First-principles data

V2MoSe4Te2 (space group P-6m2, hexagonal) by rev-vdW-DF2 -> magnetization M 0.2 Bohr magnetons per atom